Simulation summary

formula  symmetry  case  method  remark  log10 of the Mg tracer diffusion coefficient (or its upper bound) at 1200 K with 2% Mg vacancies, from MD with a universal interatomic potential [cm²/s]
Sm2MgSi2  P4/mbm, tetragonal  element: Mg, temperature: 1200, vacancies: 2  PET-OMat, by classical dynamics  an upper limit  -7.75